Cd3MgO [Pm-3m] | HSEsol+SOC | Poisson's ratio (Hill average): 0.447
ZrCu4Cd [No. 216] | DFT-HSE06 | Poisson's ratio (Hill average): 0.287 | longitudinal speed of sound in a polycrystal: 4.892 km/s | transverse speed of sound in a polycrystal: 2.676 km/s | elastic Debye temperature: 363.2 K
Ga2Al4N3As3 [No. 8] | PET-OMAD-S (machine-learned potential) | Poisson's ratio (Hill average): 0.273 | longitudinal speed of sound in a polycrystal: 5.215 km/s | transverse speed of sound in a polycrystal: 2.916 km/s | elastic Debye temperature: 379.4 K
CoMn7 [No. 225] | DFT-HSE06 (remark: not the ground state; doubtful) | Poisson's ratio (Hill average): 0.282 | longitudinal speed of sound in a polycrystal: 7.546 km/s | transverse speed of sound in a polycrystal: 4.160 km/s | elastic Debye temperature: 636.6 K
V3NiN [No. 221] | DFT-r2SCAN | Poisson's ratio (Hill average): 0.334 | longitudinal speed of sound in a polycrystal: 7.504 km/s | transverse speed of sound in a polycrystal: 3.744 km/s | elastic Debye temperature: 555.6 K
rock-salt scandium monoantimonide | HISS | Poisson's ratio (Hill average): 0.245 | longitudinal speed of sound in a polycrystal: 4.938 km/s | transverse speed of sound in a polycrystal: 2.871 km/s | elastic Debye temperature: 323.1 K
RbHgBr3 [No. 221] | optB88-vdW | Poisson's ratio (Hill average): 0.345 | longitudinal speed of sound in a polycrystal: 3.004 km/s | transverse speed of sound in a polycrystal: 1.461 km/s | elastic Debye temperature: 149.7 K
NbW2 [No. 227] | DFT-r2SCAN | Poisson's ratio (Hill average): 0.354 | longitudinal speed of sound in a polycrystal: 5.033 km/s | transverse speed of sound in a polycrystal: 2.395 km/s | elastic Debye temperature: 309.1 K